DFT results

| formula | system | method | remark | result |
|---|---|---|---|---|
| SiHCl3(ads) → SiHCl2(ads) + Cl(ads) on NbSi2(10-12) (Si termination, Br precoverage 6.5 nm⁻²) | supercell area of 1.53 nm² | rev-vdW-DF2 | the surface itself rearranges; the layer rearranges into a higher form than its reference, and a lower one may exist | Si-Cl distance in the transition state (breaking bond) 2.38 Å; magnitude of the transition state's imaginary frequency (rigid slab) 168 cm-1; net Bader charge on the adsorbate in the transition state -0.28 e; zero-point correction to the forward barrier -0.04 eV |
| the reaction cyclo[C(CH3)(SiCl2)CHCHCHCH]* → cyclo[C(CH3)(SiCl)CHCHCHCH]* + Cl* on Si-terminated HfSi(210) (axes b < c < a) | - | rev-vdW-DF2 | - | Si-Cl distance in the transition state (breaking bond) 2.67 Å; magnitude of the transition state's imaginary frequency (rigid slab) 100 cm-1; net Bader charge on the adsorbate in the transition state -0.94 e; zero-point correction to the forward barrier 0.00 eV |
| reaction SiCl* → Cl* + Si* on Ru/Si-terminated CsCl-type RuSi(110) precovered with 14.4 Si per nm² | supercell area of 0.97 nm² | rev-vdW-DF2 | the barrier may be too high, as the path starts above the reactants' lowest state; the saddle has no imaginary mode on a rigid slab; the surface itself rearranges | Si-Cl distance in the transition state (breaking bond) 2.47 Å; net Bader charge on the adsorbate in the transition state -0.24 e; zero-point correction to the forward barrier -0.04 eV |